vdW-DF-cx run on tetragonal Co3Ni2 [P4/mmm], +2.25% (110) biaxial strain finished: magnetization M = 1.24 μB per atom; vs experimental value: unstrained Co0.6Ni0.4 (alloy, Fm-3m): saturation moment per atom = 1.33 μB
DFT-PBEsol run on Ru2Nb2C3 [C2/m], +2% biaxial strain in the (010) plane, other dimensions held finished: density of states within about 0.2 eV of the Fermi energy = 0.399 states/eV per atom, elastic strain energy = 13.68 meV/atom, average of the two in-plane principal stresses (tension taken as positive) = 9.387 GPa
DFT-PBEsol run on tetragonal BaO6SrZr2 [P4mm], same cell size and shape as BaSrTi2O6 finished: mean distance to the closest neighbouring atom = 2.101 Å, mean bond length between the Zr site and its 6 nearest neighbours = 1.974 Å
DFT-PBEsol run on tetragonal Al4NiRh3 [P4/mmm] finished: cell volume per atom = 12.8 Å³/atom